- tetragonal ordered AlSb0.5As0.5 in No. 115, substitutional bismuth impurity at the arsenic site, ordered alloy, at the chemical-potential limit that minimizes the defect formation energy, μ_Bi = 0 eV and μ_As = -1.22 eV referenced to the elements: r2SCAN+rVV10 with HSE06 band edges (remark: not checked against measurements) formation energy E_f of the defect with charge 0 for a Fermi level at the top of the valence band 0.03 eV, formation energy for E_F in the middle of the band gap 0.03 eV
- a-HfSiO4, reaction Hf-O + CH3OH → Hf-OCH3 + H-O of one molecule with one Hf-O bond, at one 1.98 Å bond selected for a low transition-state energy, attacked Hf coordinated by 6 O, leaving O by 1 Si and 1 Hf, Hf–O–Si angle 142°: rev-vdW-DF2 on r2SCAN+rVV10 geometries (remark: barely checked against measurements; a learned potential made the glass; other bonds change too; probably about 0.2 eV too low, to judge by coupled cluster on molecules; the search is unsure in glasses with a metal; the attacked bond doesn't fully break; a higher saddle may lie on the way) energy of the activated complex relative to the free gas and the bare glass -0.32 eV, activation energy relative to the molecule's lowest-energy state next to the bond 0.37 eV
- the reaction Ru(EtCp)2* + O* → Ru(EtCp)* + cyclo[C(CH2CH3)(O)CHCHCHCH]* on Ru(10-15) precovered with 5.9 O per nm², 1.69 nm² cell: optB88-vdW//rev-vdW-DF2 (remark: the same calculation in rev-vdW-DF2 missed its lab check on clean surfaces' barriers; the layer rearranges into a higher form than its reference, and a lower one may exist; an adsorbate's ring lies on the surface, and has nearly left its metal; an adsorbed state may be short-lived; the search may have missed a lower arrangement of the layer; only an estimate, as no saddle converged) E_TS − E_IS, with the reactants adsorbed separately as the initial state 2.08 eV
- short-circuited Pt/PbTiO3/Pt heterostructure (tetragonal P4mm film, all layers (001)-oriented), 17 cation planes thick, ending in PbO, fcc Pt strained to fit the film, abrupt single-domain model, with Ba in place of all the outermost cations at its top interface, polarized toward the top interface, at the interface that the polarization points away from: r2SCAN+rVV10 (remark: not checked against measurements) distance between the film's outermost cation plane and the first electrode plane 2.57 Å, buckling of the first electrode layer 0.31 Å, area-normalized Bader charge of the adjacent half-electrode 0.64 e/nm², mean O Bader charge (outermost O sites of the film) -1.09 e, largest outward offset of the film's O from its terminal cation layer 0.40 Å
- missing O atom near the SiO2-on-4H-SiC interface on the polar faces (model 3), 0.8 Å into a-SiO2 from interface 1 (a-SiO2 on Si-face (0001) 4H-SiC): HSE (remark: one site in one model; one charge is only metastable; the carrier is trapped on other atoms nearby; this method missed its lab check) ε(0/-1) − E_VBM, 4H-SiC 3.52 eV
- solid tungsten formation via WBr5(g) + 5/4 CH3OH(g) → W(s) + 5/4 CO(g) + 5 HBr(g): optB88-vdW//rev-vdW-DF2 (remark: this method missed its lab check, putting depositions too far uphill) ΔE_rxn (electronic) 3.15 eV, Gibbs free energy change at 200 °C for gaseous reactants and products each at 1 bar 0.01 eV, Gibbs free energy change at 300 °C for gaseous reactants and products each at 1 bar -0.52 eV, Gibbs free energy change at 400 °C for gaseous reactants and products each at 1 bar -1.04 eV
- H-capped Si(111) (one H per first-layer Si) functionalized with 5.2 Br per nm² by displacement of H, recoil ejection of SiBr from the surface, kick along the outward normal to the group SiBr as a whole, which has 3 Si-Si bonds to the surface and whose Si lies 2.23 Å below the highest atom, 1.15 nm² cell at 0 K, one trajectory after a recoil of 16.42 eV, the departing fragment being the kicked atoms with any ligands that hung on them, less any that have broken away: r2SCAN molecular dynamics surface-ward force on the departing fragment at 82.49 fs 1.61 eV/Å, surface-ward force on the departing fragment at 95.69 fs 1.02 eV/Å
- cubic C1 Ti1 in No. 225, beryllium diffusion by exchange with a vacancy, substitutional on the Ti site, paired with V_Ti: PBEsol on r2SCAN geometries (remark: the same calculation in r2SCAN missed its lab check; a lower path may be missing; may be too low, as another hop didn't converge) E_a for diffusion at constant c_v 3.64 eV
- V_O with H and F added, near the amorphous SiO2/amorphous InGaZnO4 interface, 6.4 angstroms inside the InGaZnO4 (amorphous) from interface 1: r²SCAN (remark: one site in one model; this method missed its lab check) equilibrium O-H bond length, charge state +2 1.001 Å, harmonic O-H stretch frequency at charge +2 3001 cm⁻¹, fundamental O-H stretch frequency (anharmonic), charge state +2 2562 cm⁻¹, harmonic O–D stretching frequency, charge state +2 2184 cm⁻¹, anharmonic fundamental O–²H stretch wavenumber, charge state +2 1961 cm⁻¹
- V_O near the interface of m-ZrO2 (001) over amorphous SiO2, site in the amorphous SiO2 film, 4.6 Å off interface 2, CN = 2 (Si): r²SCAN (remark: one site in one model; shallow levels aren't counted) favoured charge state with the Fermi level at the valence band edge of monoclinic ZrO2 2 e, equilibrium charge state q for E_F at the monoclinic ZrO2 CBM 0.00 e
- bond-breaking step CHCHCHCC* → CHCHCH* + C2* on η2-CuAl(001) (b < c < a) terminated in Al/Cu: harmonic transition-state theory on rev-vdW-DF2 (remark: this method missed its lab check on barriers; the surface itself rearranges) 200 °C forward rate constant, log10(k/s⁻¹) 3.3, 300 °C forward rate constant, log10(k/s⁻¹) 5.1, 400 °C forward rate constant, log10(k/s⁻¹) 6.4, log10(k_rev/s⁻¹) at 300 °C, per site at unit coverages 6.8
- cubic Cu in No. 225, cleavage fracture on a (111) plane decorated with In_Cu substitutional defects, Γ_In = 9.04 nm⁻² (1 per 2 primitive 2D cells), cell charge q = 0, cut between atomic planes spaced by 2.06 Å, post-cleavage state with In on the geometry-optimized surface: r²SCAN Bader charge on In 0.24 e, minimum In-In distance 2.527 Å, height h_In above the highest host surface atom 0.82 Å
- CaF2 in Fm-3m, interstitial Cr: HSE (remark: a lower state may be missing; this method missed its lab check on levels) no-phonon line energy for hole trapping by the defect in charge state +1 5.93 eV, reorganisation energy λ for hole capture by a centre of charge +1 2.23 eV, average phonon energy for hole capture in charge state +1 45 meV, Huang–Rhys factor (lower bound) for hole capture in the +1 charge state 49.3, classical barrier height E_b for nonradiative h⁺ capture at q = +1 1.53 eV, luminescence band maximum for radiative capture of a hole by the defect with charge +1 3.70 eV
- hexagonal wurtzite Al0.67Sc0.33N(0001) slab between the Ti-terminated (111) surfaces of two TiN electrodes shorted together, 8 cation planes thick, ordered alloy with zigzag chains of the rarer cation, rock-salt TiN strained to fit the film, abrupt single-domain model, with W in place of the metal of the electrode's first plane at its top interface, at the bottom electrode: LDA on r2SCAN+rVV10 geometries (remark: the same calculation in r2SCAN+rVV10 missed its lab check; the electrode is strained by up to 5.6%; an electrode reconstructed; includes any change in the interface's bonding) electron barrier change ΔΦ_n upon polarization switching (away from the electrode minus toward it) -0.89 eV
- macedonite (PbTiO3), substitutional rhenium impurity at the titanium site, each chemical potential set to the energy per atom of the pure element: HSE (remark: a hybrid suits this metal reservoir poorly; not checked against measurements) formation energy for E_F in the middle of the band gap 5.86 eV, q minimizing the formation energy E_f(q) at E_F = E_g/2 above the VBM 2 e, formation energy E_f of the defect with charge +3 for a Fermi level at the top of the valence band 1.58 eV, formation energy E_f of the defect with charge +2 for a Fermi level at the top of the valence band 2.75 eV, formation energy E_f of the defect with charge +1 for a Fermi level at the top of the valence band 4.41 eV, formation energy E_f of the defect with charge 0 for a Fermi level at the top of the valence band 6.35 eV
- theta-Al2O3 (001) slab model (space group C2/m, 6 cation layers, no substrate), 1 exchanges of one O for 2 F on each face per 34 Å² cell, 2×1 supercell, hkl referred to 11.8 × 2.9 × 5.6 Å: LDA on r2SCAN+rVV10 geometries (remark: not checked against measurements) ΔE_rxn per O exchanged for 2 F (clean-slab reference, HF consumed, H2O formed, negative if favored) -2.820 eV
- hydroxylated β-Ga2O3(010) (5.8 terminal OH/nm², 5.8 bridging OH/nm²), C atom (in C8H24N4Ta; bonded to 3 H and N; one of 8 alike) of the adsorbed product of the step O-H* + Ta(NMe2)5 → O-Ta(NMe2)4* + HNMe2, coverage = 0.73/nm2: r2SCAN on r2SCAN+rVV10 geometries (remark: the product may have lower forms) Bader atomic charge q(C) in the electronic ground state 0.37 e, q_Bader(C) with the core hole (hole charge included) -0.73 e, number of electrons gained by the adsorbate on core-hole formation from Bader analysis, which overestimates the charge transfer 0.11, range of initial-state C 1s core-level shifts among like atoms (max − min) 0.32 eV
- Be on Ti's site in amorphous TiB2, mean over sites: RPBE on r2SCAN geometries (remark: not checked against measurements; a learned potential made the glass; some hops differ from the host atom's; sites were chosen for an easy hop of the host's atom) E_bind to an adjacent Ti vacancy (> 0 for attraction) 0.01 eV
- Σ5 (210)[001] symmetric tilt grain-boundary diffusion of interstitial B in CsCl-type NiAl: RPBE (remark: not checked against measurements) migration barrier E_m, [001] direction 1.37 eV, migration barrier E_m, [1-20] direction 2.01 eV, lowest activation energy for migration along the boundary minus that in the bulk 1.19 eV, migration barrier in the easiest direction minus the bulk's, plus the segregation energy -1.62 eV
- cubic Al1 Os1 in No. 221, unsupported nanowire of diameter 1.47 nm with its axis along [100], made, 38-atom Al19Os19 repeat unit: PBEsol on rescaled r2SCAN geometries (remark: functionals differ widely on its moments) maximum atomic magnetic moment 0.10 Bohr magnetons, minimum atomic magnetic moment m_min (negative when opposite to the largest moment) 0.00 Bohr magnetons, net total of the atom-resolved magnetic moments (38-atom cell) 0.45 Bohr magnetons
- IrO2 in P42/mnm, interstitial Pd: optB86b-vdW on r2SCAN geometries (remark: not checked against measurements) solution energy of Pd relative to bulk Pd 5.22 eV
- amorphous oxide of In and Ga in the atomic ratio 1:5, Ga atom (with a share of the trapped electrons; neighbours O at 1.92, 1.92 and 1.92 Å; H at 1.83 Å; nearest metal Ga at 2.45 Å; 1.28 Å from the defect) at an O vacancy holding one H (charge -1; as H on metal; the missing O was bonded to 1 In and 2 Ga; nearest metals Ga at 1.3 Å, Ga at 1.8 Å, In at 2.4 Å, Ga at 3.1 Å and Ga at 3.6 Å): HSE06 on r2SCAN geometries (remark: such values missed their lab check; a learned potential made the glass; the structure isn't a minimum in HSE06; it may ionize in a larger cell; metals trap two of the electrons, and in HSE06 such forms are almost never as stable as charge +1; the sign means little, as η is near 1) ⁷¹Ga quadrupole coupling constant (C_Q) -14.6 MHz, η (EFG) 0.91
- gaseous Al(OH)3, name: trihydroxoaluminium: binary-encounter-Bethe (BEB) theory on G0W0 levels//ωB97X-D3(BJ) (remark: this method missed its lab check) maximum total electron-impact ionization cross section 8.48 Å²
- bare rutile GeO2(110), ordered monolayer of the sulfonic acid C18H38O3S (R-SO3H → RSO3* + H*, R = octadecyl, H* on a surface anion), molecules packed at 4.2 per nm², 3 to a cell: BEEF-vdW on rev-vdW-DF2 geometries (remark: this kind of calculation missed its lab check; sensitive to the slab's thickness; such changes were mostly too negative; not every molecule is bonded to the surface; protons moved, so the layer isn't quite the equation's product) change in work function after coating, taken as the vacuum-level step with band bending neglected -2.15 eV
- elementary step Al(C2H5)(acac)(ads) → Al(C2H5)(ads) + acac(ads) on Ni2Al3(10-11) with Al termination, acac: acetylacetonate: optB88-vdW//rev-vdW-DF2 (remark: the same calculation in rev-vdW-DF2 missed its lab check) forward barrier E_a,fwd, referenced to the adsorbed reactant 1.30 eV
- H_i defect in amorphous Sn-Zn oxide, cation ratio Sn:Zn = 1:1: DD-PBE0 (remark: a learned potential made the glass; not checked against measurements) std. dev. over sites of the lowest single-hop barrier for the proton to move to another O, charge +1 0.24 eV
- Mo substituting for Cu at the (211) twin boundary in θ-CuAl2, substituting for Cu 0.9 Å from the boundary plane, one solute atom per 0.74 nm²: r²SCAN (remark: not checked against measurements) energy of the segregated solute minus that of the solute on a substitutional site in bulk CuAl2 -0.54 eV
- SiHI2* on Si-terminated PtSi(011) (b < a < c) at a preadsorbed I coverage of 6.3 nm⁻², lateral cell area: 1.58 nm²: rev-vdW-DF2 (remark: this method missed its lab check on clean surfaces) formation energy referenced to gas-phase HI, SiH4 and H2 -1.10 eV, weakening of adsorption relative to the clean surface (positive if weaker) 1.55 eV
- A-La2O3, substitutional zirconium impurity at the lanthanum site adjacent to interstitial oxygen, charge +2, spin 1/2, about C1 symmetry, nucleus: Zr with 6 O at 2.05 to 2.33 Å, part of the defect, 2.33 Å from the atom with the most spin: PBEsol on HSE06 geometries (remark: the isotropic part lacks core polarization) axial hyperfine parameter b of ⁹¹Zr (defined by A∥ = a + 2b) 0.27 MHz
- ferroelectric o-phase (Pca21) ZrO2 (001) layer between two grounded Mo (110) contacts, 8 cation planes thick, bcc Mo strained to fit the film, abrupt single-domain model, polarization counted from cubic fluorite, with 1 O added for each outermost cation at its top interface, at the bottom electrode: PBEsol on r2SCAN+rVV10 geometries (remark: the same calculation in r2SCAN+rVV10 missed its lab check; includes any change in the interface's bonding) electron barrier change ΔΦ_n upon polarization switching (away from the electrode minus toward it) 0.00 eV
- bare NiO(100), etch step CF3I(g) → CF3 (near the surface, with no covalent bond to it) + I (on 2 Ni) (CF3I breaking its C-I bond), 1.38 nm² cell: r2SCAN+rVV10 (remark: a structure isn't fully relaxed; no Hubbard U) change in zero-point energy from the adsorbed state to the transition state -0.04 eV, zero-point correction to the apparent activation barrier, measured from the separated reactants -0.02 eV
- cubic-derived (Fm-3m) HfO2 (111) film with 5 layers of metal ions and vacuum on both sides, 2 × (O → 2 F) per face per cell, cell area 44 Å²: PBEsol on r2SCAN+rVV10 geometries (remark: not checked against measurements; the film left that phase as it relaxed, and what it became depends on the search) area-normalized excess energy ΔE/2A (average of both faces, relative to the crystal and free HF and H2O at 0 K) -0.550 J/m^2, energy with respect to the bulk monoclinic (P21/c) phase and isolated HF and H2O molecules at 0 K 52.5 meV per cation, absolute difference in E_vac between the top and bottom surfaces 0.00 eV